{"formula": "Al1 Sr2", "sg": "C2/m, no. 12", "xc": "r2SCAN meta-GGA", "modulus of rigidity (G) [GPa]": 12, "tensile modulus [GPa]": 29}
{"formula": "Ca1 Mg1 S2", "sg": "R-3m, no. 166", "xc": "r2SCAN meta-GGA", "modulus of rigidity (G) [GPa]": 45, "tensile modulus [GPa]": 112}